When paraelectric SnPS3 is calculated with HISS, the theoretical widest gap near the Fermi level is 2.702 eV and the theoretical gap between filled and empty levels is 2.702 eV. When neutral antisite titanium on the vanadium sublattice in FeV3Ti2 (space group R-3m, #166) (24-atom cell, chemical potentials of the pure elements) is calculated with DFT (PBEsol), the defect formation energy is 0.47 eV. When SnZr4Se5Te5 (space group P3m1, #156) is calculated with optB86b-vdW, the density of states within about 0.4 eV of the Fermi level is 0.283 states/eV per atom. When ZnSr4 (space group I4/mmm, #139) is calculated with WC, the volume is 38.3 Å³/atom.